Relaxed structures from a DFT study of interstitial C near the interface of nitrided SiO2 on the polar faces of 4H-SiC

They can include metastable forms and reference structures, such as a clean host or a free molecule. Learned potentials proposed many of the starting structures, and made any amorphous part.

A periodic cell (C167H6N26O124Si244, charge +1, net moment 1 μB), relaxed in HSE06:
567
Lattice="10.6704 11.089 0 -11.524 11.089 0 -0.4669 -0.38 26.8402" pbc="T T T"
C -3.535 11.777 0.564
C 7.566 11.784 0.56
C 3.297 7.283 0.713
C 0.209 7.94 0.694
C -9.488 13.149 0.729
C 1.605 13.149 0.73
C 2.858 18.376 0.704
C -0.231 19.029 0.692
C -0.963 2.936 0.822
C -4.76 6.512 0.764
C -1.397 14.025 0.828
C -5.183 17.605 0.778
C 1.218 5.056 0.887
N -2.721 8.78 0.913
N 8.372 8.773 0.917
N -5.691 9.558 0.895
N 5.411 9.554 0.892
N -0.552 10.966 0.921
N 10.546 10.965 0.921
N 4.582 12.459 0.95
C 0.788 16.143 0.881
N -1.847 5.819 1.031
N -8.647 10.243 0.964
N 2.453 10.245 0.965
N -6.516 12.456 0.954
N 6.671 14.692 0.996
N -7.321 15.369 1.002
N 3.769 15.368 0.997
N -4.43 14.68 1.053
N -2.28 16.907 1.054
Si -6.071 7.846 1.305
Si 5.016 7.864 1.317
Si -1.05 9.283 1.317
Si -3.993 9.995 1.282
Si 7.106 10.011 1.284
Si -1.794 12.214 1.333
Si 9.306 12.221 1.331
Si 1.566 19.633 1.348
Si -1.47 20.377 1.324
Si 0.767 3.329 1.448
Si -3.051 7.07 1.424
Si 1.99 8.549 1.353
Si -6.958 10.744 1.39
Si 4.137 10.759 1.39
Si -9.943 11.408 1.379
Si 1.151 11.412 1.379
Si -4.843 12.955 1.385
Si 6.257 12.989 1.373
Si -7.765 13.662 1.393
Si 3.335 13.675 1.386
Si 0.341 14.417 1.447
Si 2.522 16.601 1.443
Si -2.32 4.132 1.456
Si 2.94 5.513 1.457
Si -0.161 6.246 1.488
Si -2.734 15.209 1.487
Si -5.695 15.812 1.512
Si 5.418 15.863 1.456
Si -0.573 17.335 1.489
Si -3.438 18.173 1.454
C -6.106 7.768 3.215
C 4.995 7.771 3.216
C 1.994 8.492 3.243
C -0.97 9.234 3.225
C -3.968 10.023 3.204
C 7.13 10.027 3.203
C -1.84 12.217 3.232
C 9.258 12.219 3.23
C 1.562 19.582 3.242
C -1.399 20.325 3.227
C 0.749 3.33 3.31
C -2.265 4.084 3.318
C 2.884 5.561 3.316
C -0.119 6.284 3.335
C -3.119 7.052 3.295
C -6.956 10.727 3.27
C 4.144 10.729 3.269
C -9.945 11.465 3.264
C 1.153 11.465 3.264
C -4.812 12.936 3.269
C 6.286 12.941 3.259
C -7.809 13.676 3.28
C 3.288 13.676 3.276
C 0.321 14.419 3.31
C -2.689 15.171 3.337
C -5.667 15.92 3.343
C 5.43 15.914 3.318
C 2.455 16.649 3.308
C -0.547 17.372 3.335
C -3.552 18.141 3.305
Si 0.3 1.602 3.901
Si 2.452 3.824 3.933
Si -0.55 4.558 3.938
Si -3.541 5.325 3.938
Si 4.576 6.067 3.934
Si 1.587 6.785 3.926
Si -1.409 7.535 3.92
Si -4.4 8.292 3.877
Si 6.695 8.303 3.885
Si -7.389 8.999 3.88
Si 3.706 9.006 3.883
Si 0.721 9.736 3.888
Si -2.259 10.48 3.862
Si 8.839 10.487 3.864
Si -5.248 11.217 3.901
Si 5.85 11.23 3.897
Si -8.238 11.951 3.91
Si 2.86 11.957 3.908
Si -0.125 12.689 3.901
Si -3.114 13.431 3.916
Si 7.981 13.439 3.906
Si -6.099 14.162 3.926
Si 5.001 14.176 3.913
Si 2.03 14.915 3.928
Si -0.968 15.645 3.946
Si 4.157 17.148 3.92
Si 1.168 17.873 3.924
Si -1.827 18.627 3.925
Si 0.297 20.825 3.889
Si -3.96 16.412 3.955
C 0.3 1.605 5.787
C 2.448 3.832 5.809
C -0.548 4.566 5.812
C -3.54 5.322 5.813
C 4.58 6.063 5.809
C 1.588 6.789 5.809
C -1.41 7.535 5.802
C -4.403 8.279 5.779
C 6.694 8.281 5.783
C -7.388 9 5.782
C 3.711 9.001 5.783
C 0.727 9.733 5.781
C -2.261 10.476 5.763
C 8.836 10.477 5.764
C -5.249 11.222 5.795
C 5.849 11.224 5.792
C -8.234 11.96 5.798
C 2.864 11.959 5.796
C -0.126 12.693 5.788
C -3.112 13.435 5.8
C 7.986 13.437 5.794
C -6.091 14.18 5.804
C 5.006 14.179 5.797
C 2.022 14.92 5.806
C -0.973 15.655 5.817
C -3.966 16.412 5.822
C 4.153 17.149 5.802
C 1.161 17.877 5.808
C -1.838 18.623 5.803
C 0.3 20.822 5.781
Si 0.735 3.332 6.418
Si -2.264 4.082 6.414
Si 2.874 5.561 6.427
Si -0.129 6.302 6.418
Si -3.119 7.047 6.426
Si -6.103 7.781 6.425
Si 4.993 7.784 6.431
Si 2.007 8.511 6.432
Si -0.979 9.255 6.419
Si -3.968 9.994 6.415
Si 7.129 9.999 6.417
Si -6.957 10.724 6.422
Si 4.141 10.727 6.422
Si -9.943 11.456 6.407
Si 1.156 11.456 6.406
Si -1.832 12.193 6.404
Si 9.263 12.197 6.402
Si -4.816 12.943 6.429
Si 6.281 12.947 6.425
Si -7.798 13.685 6.423
Si 3.303 13.686 6.419
Si 0.312 14.42 6.418
Si -2.688 15.168 6.42
Si -5.673 15.911 6.437
Si 5.426 15.91 6.429
Si 2.451 16.649 6.423
Si -0.553 17.39 6.421
Si -3.545 18.139 6.433
Si 1.581 19.599 6.431
Si -1.406 20.347 6.42
C -1.407 1.102 8.277
C 0.737 3.335 8.294
C -2.269 4.088 8.282
C -5.249 4.82 8.313
C 2.879 5.561 8.3
C -0.133 6.308 8.29
C -3.116 7.044 8.315
C -6.104 7.776 8.312
C 4.993 7.777 8.316
C -9.091 8.51 8.324
C 2.006 8.51 8.325
C -0.977 9.259 8.309
C -3.97 9.993 8.304
C 7.127 9.993 8.306
C -6.958 10.725 8.314
C 4.14 10.725 8.314
C -9.939 11.452 8.282
C 1.158 11.451 8.282
C -1.833 12.19 8.278
C -4.817 12.949 8.312
C 6.28 12.95 8.31
C -7.79 13.691 8.295
C 3.308 13.691 8.293
C 0.311 14.423 8.295
C -2.696 15.176 8.286
C -5.676 15.909 8.317
C 2.452 16.65 8.297
C -0.56 17.397 8.291
C -3.543 18.134 8.318
C -1.405 20.348 8.309
Si -1.004 2.836 8.868
Si -3.965 3.592 8.938
Si 1.164 5.095 8.893
Si -1.829 5.803 8.935
Si -4.824 6.545 8.946
Si -2.684 8.771 8.942
Si -5.676 9.493 8.948
Si -11.64 10.983 8.938
Si -0.541 10.982 8.938
Si -3.536 11.715 8.937
Si 7.561 11.718 8.938
Si -6.526 12.453 8.943
Si 4.571 12.454 8.942
Si -9.489 13.165 8.89
Si 1.61 13.165 8.889
Si -1.43 13.924 8.869
Si -4.392 14.68 8.941
Si 0.739 16.184 8.892
Si -2.255 16.893 8.937
Si -3.111 19.862 8.944
Si -7.808 7.277 8.958
Si 3.288 7.278 8.962
Si 0.292 8.02 8.955
Si 5.421 9.495 8.951
Si -8.667 10.234 8.957
Si 2.431 10.234 8.958
Si -7.38 15.415 8.954
Si 3.719 15.414 8.95
Si -5.251 17.635 8.95
Si -0.134 19.11 8.955
C -1.012 2.835 10.713
C 1.166 5.108 10.75
C -9.477 13.155 10.746
C 1.621 13.155 10.746
C -1.438 13.923 10.713
C 0.74 16.197 10.748
C -3.958 3.597 10.829
C -1.824 5.801 10.833
C -4.821 6.544 10.837
C -2.682 8.779 10.831
C -5.682 9.483 10.844
C 5.415 9.484 10.847
C -11.632 10.992 10.838
C -0.534 10.992 10.839
C -3.535 11.722 10.83
C 7.562 11.722 10.831
C -6.531 12.455 10.832
C 4.567 12.454 10.833
C -4.385 14.687 10.83
C -2.251 16.89 10.834
C -5.248 17.634 10.841
C -3.109 19.869 10.833
C -7.816 7.269 10.86
C 3.28 7.27 10.864
C 0.28 8.017 10.859
C -8.674 10.229 10.863
C 2.424 10.229 10.865
C -7.376 15.418 10.857
C 3.722 15.417 10.855
C -0.147 19.106 10.859
Si 0.733 3.334 11.141
Si 0.307 14.423 11.14
Si -1.387 1.144 11.436
Si -2.23 4.064 11.436
Si -3.106 7.048 11.433
Si -1.814 12.233 11.435
Si -4.824 12.962 11.438
Si 6.274 12.963 11.439
Si -2.657 15.153 11.436
Si -3.532 18.138 11.436
Si -5.231 4.822 11.477
Si 2.844 5.541 11.491
Si -0.12 6.276 11.489
Si -6.11 7.751 11.491
Si 4.986 7.752 11.495
Si -9.112 8.495 11.483
Si 1.984 8.496 11.486
Si -0.979 9.281 11.474
Si -3.977 9.999 11.452
Si 7.12 10.001 11.455
Si -6.957 10.726 11.459
Si 4.14 10.727 11.462
Si -9.934 11.484 11.502
Si 1.164 11.484 11.503
Si -7.819 13.689 11.461
Si 3.279 13.69 11.461
Si -5.658 15.911 11.479
Si 2.419 16.629 11.488
Si -0.546 17.365 11.488
Si -1.405 20.371 11.476
C 0.734 3.33 12.864
C 0.308 14.418 12.863
C -1.37 1.173 13.332
C -3.098 7.06 13.294
C -3.988 10.011 13.335
C 7.109 10.011 13.338
C -6.96 10.713 13.345
C 4.136 10.714 13.35
C -1.796 12.262 13.331
C -4.84 12.975 13.304
C 6.257 12.976 13.306
C -3.524 18.15 13.297
C -2.193 4.052 13.351
C -5.191 4.833 13.388
C 2.823 5.503 13.425
C -0.128 6.253 13.439
C -6.128 7.722 13.408
C 4.968 7.723 13.414
C -9.129 8.485 13.365
C 1.966 8.486 13.369
C -0.987 9.315 13.381
C -7.836 13.703 13.365
C 3.262 13.703 13.367
C -2.619 15.14 13.35
C -5.617 15.922 13.391
C 2.398 16.591 13.422
C -0.554 17.341 13.437
C -1.412 20.404 13.382
C -9.933 11.507 13.485
C 1.165 11.508 13.487
Si 0.358 1.842 13.887
Si -2.69 2.36 13.919
Si 2.21 3.737 13.879
Si -0.373 4.383 13.892
Si -3.432 5.334 13.917
Si -7.412 8.983 13.92
Si 3.682 8.985 13.925
Si -2.296 10.557 13.94
Si 8.802 10.557 13.943
Si -5.269 11.252 13.937
Si 5.828 11.254 13.942
Si -0.068 12.931 13.886
Si -3.117 13.449 13.917
Si 1.784 14.826 13.878
Si -0.799 15.472 13.89
Si -3.856 16.422 13.919
Si -6.545 5.962 14.049
Si -1.42 7.585 13.95
Si -4.398 8.265 13.963
Si 6.7 8.266 13.966
Si -8.19 11.979 13.996
Si 2.908 11.981 14.001
Si -6.103 14.218 13.984
Si 4.995 14.22 13.986
Si -1.844 18.673 13.951
Si 4.551 5.962 14.05
Si 1.566 6.736 14.08
Si -10.377 9.744 14.061
Si 0.715 9.747 14.062
Si 1.142 17.822 14.074
C 0.734 3.301 15.176
C 0.308 14.39 15.175
H -4.385 8.261 15.442
H 6.715 8.261 15.446
O -3.14 5.459 15.529
O -7.607 8.942 15.541
O 3.48 8.946 15.546
O -3.554 16.545 15.529
O -2.708 2.197 15.557
O -2.551 10.746 15.573
O 8.546 10.746 15.575
O -7.885 12.06 15.617
O 3.214 12.066 15.623
O -3.137 13.286 15.555
O 4.546 5.674 15.689
N -1.594 7.783 15.662
N -5.224 11.505 15.678
N 5.872 11.509 15.683
N -6.151 14.195 15.744
N 4.947 14.2 15.747
O 4.123 16.767 15.688
N -2.009 18.868 15.663
N 0.729 9.435 15.807
N 1.212 17.887 15.85
N 0.317 20.517 15.804
N 1.63 6.806 15.858
Si -3.606 11.853 16.182
Si 7.492 11.853 16.184
H 0.718 3.272 16.264
Si -8.96 8.439 16.276
Si 2.123 8.45 16.282
Si -6.47 12.556 16.277
Si 4.629 12.563 16.285
H 0.292 14.361 16.263
Si -2.11 6.328 16.422
Si -2.523 17.412 16.423
O -0.738 5.454 16.689
Si -0.625 8.784 16.688
Si -6.512 15.585 16.724
Si 4.589 15.592 16.728
O -1.153 16.537 16.695
Si -1.032 19.864 16.687
Si 0.605 6.269 17.168
Si 0.197 17.348 17.166
O -4.975 5.191 17.705
O -2.874 6.776 17.743
O 0.026 7.695 17.714
O -5.403 16.273 17.698
O -3.295 17.861 17.739
O -0.385 18.772 17.712
O -8.505 8.434 17.803
O 2.575 8.462 17.811
O -1.331 9.699 17.82
O -3.618 11.977 17.761
O 7.482 11.974 17.763
O -7.597 15.02 17.831
O 3.504 15.028 17.837
O -1.724 20.788 17.816
O -6.628 12.599 17.891
O 4.476 12.613 17.9
Si -4.225 6.367 18.513
Si -4.641 17.439 18.508
O 1.146 5.673 18.6
O 0.759 16.75 18.589
O -5.138 7.695 18.679
O 5.977 7.678 18.701
Si -7.532 13.668 18.733
Si 3.573 13.682 18.747
O 0.262 0.676 18.837
O -0.129 11.743 18.802
O -9.017 13.082 18.947
O 2.088 13.09 18.954
Si -1.082 10.488 19.202
Si -1.511 21.566 19.208
Si -8.633 8.866 19.335
O 6.014 10.35 19.302
O -5.058 10.352 19.314
Si -3.9 11.488 19.262
Si 7.192 11.471 19.259
Si 2.469 8.871 19.351
O -9.048 10.426 19.353
O 2.091 10.44 19.405
Si -9.812 11.839 19.557
Si 1.299 11.844 19.561
Si 5.537 8.848 19.729
Si -5.565 8.855 19.726
O 8.56 10.806 19.752
O -2.512 10.877 19.77
O -3.67 5.846 19.931
O -4.075 16.885 19.911
Si 0.665 6.405 20.005
O -7.154 8.804 19.969
O 3.949 8.764 19.977
Si 0.272 17.466 20.001
O -0.97 6.242 20.112
O 1.425 7.856 20.077
O -4.118 12.829 20.137
O 7 12.806 20.144
O -1.363 17.273 20.062
O 1.01 18.929 20.072
O -6.897 13.854 20.199
O 4.192 13.874 20.22
O -0.382 9.838 20.552
O -0.808 20.922 20.561
Si -2.303 5.532 20.735
Si -2.698 16.601 20.706
O -2.186 3.905 20.812
O -2.609 14.98 20.881
O -4.893 8.465 21.135
O 6.228 8.498 21.143
O -10.097 11.967 21.161
O 0.97 11.989 21.155
Si -3.178 2.725 21.32
Si -3.622 13.797 21.344
O 1.167 5.692 21.378
O 0.751 16.769 21.391
Si -6.403 13.664 21.715
Si 4.695 13.707 21.74
Si -10.89 10.701 21.821
Si 0.197 10.71 21.813
O -5.003 14.463 21.903
O 6.115 14.473 21.882
O 7.583 10.529 22.124
O -2.528 6.099 22.224
O -3.49 10.416 22.15
O -6.073 12.141 22.165
O 4.99 12.172 22.189
O -2.894 17.275 22.157
O -2.427 1.903 22.502
Si -4.484 9.202 22.492
Si 6.64 9.283 22.472
O -2.904 12.925 22.508
O -7.579 14.147 22.703
O -0.574 0.086 22.76
O -9.848 9.937 22.802
O 1.254 9.951 22.785
O -1.006 11.163 22.766
O 3.56 14.226 22.75
Si 1.255 5.772 22.977
Si -2.564 11.418 22.997
Si 8.548 11.479 22.991
Si 0.854 16.873 22.994
O -5.76 9.803 23.273
O 5.356 9.829 23.276
O -3.743 8.149 23.419
O 7.464 8.27 23.388
Si -3.737 17.798 23.392
O 1.784 4.336 23.469
Si -3.366 6.597 23.488
O 2.33 6.877 23.47
Si -6.23 11.313 23.546
O 1.404 15.464 23.527
O -5.156 16.986 23.476
O 1.891 18.014 23.464
Si 4.86 11.334 23.563
O -4.705 5.709 23.685
O -0.108 6.119 23.753
O -0.535 17.191 23.752
O -7.791 11.305 23.878
O 3.307 11.271 23.922
Si 3.135 3.636 23.952
Si 2.756 14.763 24.029
Si -9.063 10.368 24.156
Si 2.002 10.376 24.16
Si 5.199 5.949 24.547
O 4.169 4.737 24.587
O 4.545 7.406 24.642
O -2.909 11.088 24.563
O 8.191 11.131 24.551
O -6.527 7.321 24.692
Si -5.812 5.872 24.837
O -2.464 6.535 24.81
Si -8.121 7.53 24.798
Si 2.924 7.54 24.802
O -5.381 11.948 24.795
O 5.713 11.968 24.806
O 3.76 15.782 24.781
O -2.915 17.623 24.755
O 2.451 9.046 24.945
O -8.549 9.062 24.929
Si -0.982 6.051 25.113
O -10 11.248 25.129
O 1.059 11.253 25.122
O 2.22 13.639 25.066
O -8.878 13.666 25.069
Si -1.424 17.138 25.096
O -0.043 2.179 25.234
O -0.474 13.294 25.239
O -2.82 2.372 25.378
O -3.245 13.427 25.379
O -1.116 4.475 25.494
Si -3.918 11.931 25.522
Si 7.18 11.962 25.522
O -1.596 15.573 25.504
Si 1.434 1.671 25.692
Si 1 12.767 25.692
Si -1.358 2.917 25.847
Si -1.798 14.005 25.851
O -4.654 15.877 25.902
O 2.59 6.691 26.146
O -0.287 7.135 26.141
O 2.097 17.814 26.142
O -0.771 18.232 26.138
O -4.997 5.876 26.224
C -5.4 16.745 26.268
H 0.789 4.681 26.638
H 0.358 15.772 26.631
